Calculated properties

DFT (r2SCAN) predicts that GdRh3Si2 in Imma, No. 74 has a volume of 15.8 Å³ per atom.
r2SCAN+U gives Cs5Co2O7 in P21/c an energy of formation of -1.30 eV per atom.
derived from G₀W₀@HSE06 predicts that RbNaO in Cmcm, No. 63 has a widening of HSE06's gap by G0W0 of 1.19 eV.
r2SCAN+U fit to orders predicts that rutile MnF2 in P42/mnm (transition: Néel) has a mean-field Néel temperature by the fit to orders of 77 K, a Curie-Weiss temperature by the fit to orders of -65 K, a magnon bandwidth by the fit to orders of 9 meV and a magnon speed by the fit to orders of 2.6 km/s. In experiments on it, the Curie-Weiss temperature is -82 K (body-centred tetragonal).
hybrid DFT (HSE06) gives sanmartinite (ZnWO4) a calculated least direct gap of 4.44 eV.
DFT (r2SCAN) predicts that RbTaF6 in P4_2/mcm, No. 132 has a volume of 18.5 Å³ per atom.
DFT (r2SCAN) predicts that CuBO2 in R-3m has a shear modulus of 83 GPa and a Young's modulus of 226 GPa.
DFT (r2SCAN) gives Ac2ZnHfO6 in I4/m, No. 87 an energy of formation of -3.32 eV per atom.